Computed values

1. pyrite-type NiAs2 in Pa-3, r2SCAN structure: hybrid DFT (HSE06) areal ballistic conductance for transport normal to the (001) plane 0.191 ×10¹⁵ S/m², areal ballistic conductance for transport normal to the (110) plane 0.190 ×10¹⁵ S/m², areal ballistic conductance for transport normal to the (111) plane 0.190 ×10¹⁵ S/m²
2. ZrGa in I41/amd, r2SCAN structure: DFT-PBEsol areal ballistic conductance for transport normal to the (001) plane 0.224 ×10¹⁵ S/m², areal ballistic conductance for transport normal to the (100) plane 0.457 ×10¹⁵ S/m², areal ballistic conductance for transport normal to the (110) plane 0.432 ×10¹⁵ S/m², areal ballistic conductance for transport normal to the (101) plane 0.451 ×10¹⁵ S/m², areal ballistic conductance for transport normal to the (111) plane 0.430 ×10¹⁵ S/m²
3. Sc$_{6}$Pb$_{5}$ in Ibam, No. 72, DFT-r2SCAN optimised structure, c$_{0}$ < a$_{0}$ < b$_{0}$: DFT-PBEsol areal ballistic conductance for transport normal to the (001) plane 0.175 ×10¹⁵ S/m², areal ballistic conductance for transport normal to the (100) plane 0.177 ×10¹⁵ S/m², areal ballistic conductance for transport normal to the (010) plane 0.168 ×10¹⁵ S/m², areal ballistic conductance for transport normal to the (110) plane 0.180 ×10¹⁵ S/m², areal ballistic conductance for transport normal to the (101) plane 0.181 ×10¹⁵ S/m², areal ballistic conductance for transport normal to the (011) plane 0.180 ×10¹⁵ S/m²
4. pyrite-type platinum dibismuthide, r2SCAN-optimized geometry: DFT (r2SCAN) (remark: without dispersion, so weakly bound layers or chains may lie too far apart) areal ballistic conductance for transport normal to the (001) plane 0.259 ×10¹⁵ S/m², areal ballistic conductance for transport normal to the (110) plane 0.253 ×10¹⁵ S/m², areal ballistic conductance for transport normal to the (111) plane 0.250 ×10¹⁵ S/m²
5. hexagonal Pd$_{2}$Ge in P$\bar{6}$2m, No. 189, r2SCAN-optimized geometry: r2SCAN+SOC areal ballistic conductance for transport normal to the (0001) plane 0.520 ×10¹⁵ S/m², areal ballistic conductance for transport normal to the (10$\bar{1}$0) plane 0.393 ×10¹⁵ S/m², areal ballistic conductance for transport normal to the (11$\bar{2}$0) plane 0.396 ×10¹⁵ S/m², areal ballistic conductance for transport normal to the (10$\bar{1}$1) plane 0.479 ×10¹⁵ S/m²
6. Sr$_{3}$Tl$_{5}$ in Cmcm, No. 63, r2SCAN-relaxed structure, b < a < c: DFT (r2SCAN) areal ballistic conductance for transport normal to the (111) plane 0.248 ×10¹⁵ S/m²
7. Pd$_{5}$Ga$_{3}$ in Pbam, No. 55, DFT-r2SCAN optimised structure, c$_{0}$ < a$_{0}$ < b$_{0}$: DFT (r2SCAN) areal ballistic conductance for transport normal to the (001) plane 0.468 ×10¹⁵ S/m², areal ballistic conductance for transport normal to the (100) plane 0.408 ×10¹⁵ S/m², areal ballistic conductance for transport normal to the (010) plane 0.391 ×10¹⁵ S/m², areal ballistic conductance for transport normal to the (110) plane 0.398 ×10¹⁵ S/m², areal ballistic conductance for transport normal to the (101) plane 0.452 ×10¹⁵ S/m², areal ballistic conductance for transport normal to the (011) plane 0.467 ×10¹⁵ S/m²
8. LuTl$_{3}$ in Pm$\bar{3}$m, No. 221, r2SCAN-optimized geometry: DFT-PBEsol areal ballistic conductance for transport normal to the (001) plane 0.697 ×10¹⁵ S/m², areal ballistic conductance for transport normal to the (110) plane 0.712 ×10¹⁵ S/m², areal ballistic conductance for transport normal to the (111) plane 0.698 ×10¹⁵ S/m²
9. KHg$_{2}$ in Imma, No. 74, structure optimized with r2SCAN, axes chosen so that c > b > a: hybrid DFT (HSE06) areal ballistic conductance for transport normal to the (111) plane 0.422 ×10¹⁵ S/m²
10. B19 MoRh in Pmma, No. 51: RPBE (remark: not checked against measurements; the lattice has imaginary phonons at 295 K in one or more functionals) areal ballistic conductance for transport normal to the (001) plane 0.927 ×10¹⁵ S/m², areal ballistic conductance for transport normal to the (100) plane 1.06 ×10¹⁵ S/m², areal ballistic conductance for transport normal to the (010) plane 1.24 ×10¹⁵ S/m², areal ballistic conductance for transport normal to the (110) plane 1.26 ×10¹⁵ S/m², areal ballistic conductance for transport normal to the (101) plane 1.07 ×10¹⁵ S/m², areal ballistic conductance for transport normal to the (011) plane 1.20 ×10¹⁵ S/m²
11. Li$_{2}$PdIn in F$\bar{4}$3m, No. 216, r2SCAN-optimized geometry: hybrid DFT (HSE06) areal ballistic conductance for transport normal to the (001) plane 0.856 ×10¹⁵ S/m², areal ballistic conductance for transport normal to the (110) plane 0.817 ×10¹⁵ S/m², areal ballistic conductance for transport normal to the (111) plane 0.843 ×10¹⁵ S/m²
12. LiPt$_{7}$ in Fm$\bar{3}$m, No. 225: DFT-PBEsol (remark: not checked against measurements) areal ballistic conductance for transport normal to the (001) plane 1.44 ×10¹⁵ S/m², areal ballistic conductance for transport normal to the (110) plane 1.44 ×10¹⁵ S/m², areal ballistic conductance for transport normal to the (111) plane 1.36 ×10¹⁵ S/m², ⟨G/A⟩ in the ballistic limit, averaged over all plane normals 1.44 ×10¹⁵ S/m²
13. cubic nickel diphosphide, r2SCAN-optimized geometry: DFT (r2SCAN) (remark: its Fermi surface is small, so slight doping could change this greatly; it has a gap, or nearly one, in some functional, so may be no metal) areal ballistic conductance for transport normal to the (001) plane 0.0351 ×10¹⁵ S/m², areal ballistic conductance for transport normal to the (110) plane 0.0352 ×10¹⁵ S/m², areal ballistic conductance for transport normal to the (111) plane 0.0352 ×10¹⁵ S/m²
14. BaRh$_{2}$B$_{2}$ in I4/mmm, No. 139, r2SCAN-optimized geometry: DFT (r2SCAN) areal ballistic conductance for transport normal to the (001) plane 0.183 ×10¹⁵ S/m², areal ballistic conductance for transport normal to the (100) plane 0.276 ×10¹⁵ S/m², areal ballistic conductance for transport normal to the (110) plane 0.304 ×10¹⁵ S/m², areal ballistic conductance for transport normal to the (101) plane 0.272 ×10¹⁵ S/m², areal ballistic conductance for transport normal to the (111) plane 0.300 ×10¹⁵ S/m²
15. A15 Mo$_{3}$Ge: DFT (r2SCAN) (remark: not checked against measurements) areal ballistic conductance for transport normal to the (001) plane 0.820 ×10¹⁵ S/m², areal ballistic conductance for transport normal to the (110) plane 0.784 ×10¹⁵ S/m², areal ballistic conductance for transport normal to the (111) plane 0.784 ×10¹⁵ S/m², ⟨G/A⟩ in the ballistic limit, averaged over all plane normals 0.797 ×10¹⁵ S/m²
16. YNi$_{4}$Si in Cmmm, No. 65, with lattice parameters ordered a < b: hybrid DFT (HSE06) (remark: not checked against measurements; this method has a lower state, which isn't used) areal ballistic conductance for transport normal to the (001) plane 0.634 ×10¹⁵ S/m², areal ballistic conductance for transport normal to the (100) plane 0.524 ×10¹⁵ S/m², areal ballistic conductance for transport normal to the (010) plane 0.696 ×10¹⁵ S/m², areal ballistic conductance for transport normal to the (110) plane 0.556 ×10¹⁵ S/m², areal ballistic conductance for transport normal to the (101) plane 0.602 ×10¹⁵ S/m², areal ballistic conductance for transport normal to the (011) plane 0.684 ×10¹⁵ S/m²